DFT results

Formula  Symmetry  System  Theory  Result
YPd2GeSi  I4mm  (001) surface, ending in half a plane of Ge over Y and, on the other side, ending in half a plane of Ge over 2 Pd  DFT-r2SCAN  avg. surface energy γs 1.36 J/m^2; mean direction-averaged surface stress (tensile positive) 1.5 N/m
tavorite-type V(PO₄)F  -  (111) surface plane, outermost layer O (out of OF), subsurface PO and, on the other side, outermost layer OF, subsurface F (out of OF) and PO  r2SCAN+U  avg. surface energy γs 0.79 J/m^2; occupied surface-state level above the bulk VBM 0.73 eV; mean direction-averaged surface stress (tensile positive) 1.2 N/m
ScCuGe  P-62m  (10-10) surface, ending in half a plane of Cu over Ge and, on the other side, ending in half a plane of Cu over ScCuGe  DFT-r2SCAN  avg. surface energy γs 1.76 J/m^2; mean direction-averaged surface stress (tensile positive) 0.8 N/m
HfVSi  P4/nmm  (101) surface, ending in half a plane of Hf over Hf and, on the other side, ending in half a plane of Hf over V  DFT-r2SCAN  avg. surface energy γs 3.01 J/m^2; mean direction-averaged surface stress (tensile positive) 1.2 N/m
La5Ir4Sn10  P4/mbm  (100) surface, ending in Sn over La  DFT-r2SCAN  avg. surface energy γs 1.08 J/m^2; mean direction-averaged surface stress (tensile positive) 1.6 N/m
Bi2 S3 Sb2  R3̄m, No. 166  (0001) surface plane, outermost layer S, subsurface Bi and, on the other side, outermost layer Sb, subsurface Sb  r2SCAN+rVV10  avg. surface energy γs 0.18 J/m^2; cleavage energy per unit area 22.2 meV/Å²; mean direction-averaged surface stress (tensile positive) 0.6 N/m
Mn3 O24 P6 V1  R3, No. 146  (0001) surface plane, outermost layer Mn, subsurface 3 O, 3 O, 3 P and 3 O  DFT-r2SCAN  avg. surface energy γs 1.22 J/m^2; mean direction-averaged surface stress (tensile positive) 0.0 N/m
Ag4 Sb4 Sr3  Immm, No. 71  (001) surface plane, outermost layer Sr, subsurface 2 Ag and, on the other side, outermost layer SrSb₂, subsurface Sr  r2SCAN+rVV10  avg. surface energy γs 0.94 J/m^2; mean direction-averaged surface stress (tensile positive) 0.7 N/m
Ge1 Ta2  Pnma, No. 62  (100) surface plane, outermost layer Ta, subsurface Ta and, on the other side, outermost layer Ta, subsurface 2 Ge  DFT-r2SCAN  avg. surface energy γs 2.75 J/m^2; mean direction-averaged surface stress (tensile positive) 2.1 N/m
cubic BaZrO3  Pm-3m  (100) surface, ending in BaO over ZrO2 and, on the other side, ending in ZrO2 over BaO  DFT-r2SCAN  avg. surface energy γs 1.17 J/m^2; occupied surface-state level above the bulk VBM 0.69 eV; mean direction-averaged surface stress (tensile positive) 1.7 N/m
Cu4 S16 Ti7  R3m, No. 160  (101̄1) surface plane, outermost layer 4 S, subsurface Cu, 3 Ti and Cu and, on the other side, outermost layer Cu, subsurface 3 S  DFT-r2SCAN  avg. surface energy γs 0.58 J/m^2; mean direction-averaged surface stress (tensile positive) 0.5 N/m
SrAlSiH  P3m1  (10-10) surface, ending in AlH over Si and, on the other side, ending in Sr over Si  DFT-r2SCAN  avg. surface energy γs 0.99 J/m^2; energy of the lowest unoccupied surface state below the CBM 0.15 eV; mean direction-averaged surface stress (tensile positive) 1.2 N/m
Ba1 Mo1 O3  C222₁, No. 20  (001) surface plane, outermost layer BaO₃, subsurface Mo and, on the other side, outermost layer Mo, subsurface BaO₃  r2SCAN+U  avg. surface energy γs 1.14 J/m^2; occupied surface-state level above the bulk VBM 0.21 eV; mean direction-averaged surface stress (tensile positive) -0.3 N/m
In1 Pt5 Sc4  P4/mmm, No. 123  (101) surface plane, outermost layer a half-occupied layer of ScPt, subsurface PtIn and, on the other side, outermost layer a half-occupied layer of ScPt, subsurface ScPt, ScPt and ScPt  DFT-r2SCAN  avg. surface energy γs 1.67 J/m^2; mean direction-averaged surface stress (tensile positive) 1.2 N/m
Ca3 Co1 O6 Rh1  R3̄c, No. 167  (101̄1) surface plane, outermost layer Ca, subsurface O and, on the other side, outermost layer O, subsurface CaCo  DFT-r2SCAN  avg. surface energy γs 1.19 J/m^2; mean direction-averaged surface stress (tensile positive) -0.2 N/m
Co1 N1 Sr2 Zn1  P4/mmm, No. 123  (100) surface plane, outermost layer SrZn, subsurface SrCoN and, on the other side, outermost layer SrCoN, subsurface SrZn  DFT-r2SCAN  avg. surface energy γs 0.70 J/m^2; mean direction-averaged surface stress (tensile positive) 0.6 N/m